Within r²SCAN+rVV10, BiTlNaRb (R3m) is found to have a nearest-neighbour Na–Bi distance of 3.06 Å, a nearest-neighbour Na–Tl distance of 3.32 Å and a nearest-neighbour Rb–Tl distance of 3.78 Å.

Within r²SCAN+rVV10, CaAg2Rb2Br6 (C2/m) is found to have a nearest-neighbour Ag–Br distance of 2.56 Å, a nearest-neighbour Ca–Br distance of 2.86 Å and a nearest-neighbour Rb–Br distance of 3.40 Å.

Within r²SCAN, CoFe5Zr6 (Immm) is found to have a nearest-neighbour Zr–Fe distance of 2.75 Å and a nearest-neighbour Zr–Co distance of 2.77 Å.

PdInBi3 (C2/m) was studied in r²SCAN+rVV10, where its nearest-neighbour Pd–In distance equals 2.70 Å and its nearest-neighbour Pd–Bi distance equals 2.85 Å.

Within r²SCAN, Zn4Cu2Y (I4/mmm) is found to have a nearest-neighbour Cu–Cu distance of 2.50 Å, a nearest-neighbour Zn–Zn distance of 2.51 Å and a nearest-neighbour Y–Zn distance of 2.82 Å.

Within r²SCAN, RuP4 (C2/c) is found to have a nearest-neighbour P–P distance of 2.17 Å and a nearest-neighbour Ru–P distance of 2.30 Å.

CrS2IO8 (C2/m) was studied in r²SCAN+U, where its nearest-neighbour S–O distance equals 1.47 Å, its nearest-neighbour Cr–O distance equals 1.96 Å and its nearest-neighbour I–O distance equals 2.20 Å.

Within r²SCAN, Mg8Pt2Sn (C2/m) is found to have a nearest-neighbour Mg–Pt distance of 2.64 Å and a nearest-neighbour Mg–Sn distance of 2.94 Å.

Np3CdTl2O12 (C2/m) was studied in r²SCAN, where its nearest-neighbour Np–O distance equals 1.87 Å, its nearest-neighbour Cd–O distance equals 2.24 Å and its nearest-neighbour Tl–O distance equals 2.83 Å.

TbSeI (Pmmn) was studied in r²SCAN+rVV10, where its nearest-neighbour Tb–Se distance equals 2.84 Å and its nearest-neighbour Tb–I distance equals 3.04 Å.

Within r²SCAN+rVV10, PtNi3Te8 (C2/m) is found to have a nearest-neighbour Ni–Te distance of 2.57 Å and a nearest-neighbour Pt–Te distance of 2.67 Å.

Ga3Pd5Ba2 (Ibam) was studied in r²SCAN, where its nearest-neighbour Pd–Ga distance equals 2.53 Å and its nearest-neighbour Ba–Pd distance equals 3.27 Å.

Cd2LiK3H8 (P-3m1) was studied in r²SCAN, where its nearest-neighbour Cd–H distance equals 1.76 Å, its nearest-neighbour Li–H distance equals 2.11 Å and its nearest-neighbour K–H distance equals 2.56 Å.

Within r²SCAN, La2Co4Ge3P (P4mm) is found to have a nearest-neighbour Co–P distance of 2.25 Å, a nearest-neighbour Co–Ge distance of 2.32 Å, a nearest-neighbour La–Co distance of 3.13 Å and a nearest-neighbour La–Ge distance of 3.21 Å.

Zn2MgCa5 (I4/mcm) was studied in r²SCAN, where its nearest-neighbour Zn–Zn distance equals 2.70 Å, its nearest-neighbour Ca–Zn distance equals 3.16 Å and its nearest-neighbour Ca–Mg distance equals 3.47 Å.

ThB6 (Pm-3m) was studied in r²SCAN, where its nearest-neighbour B–B distance equals 1.62 Å and its nearest-neighbour Th–B distance equals 3.02 Å.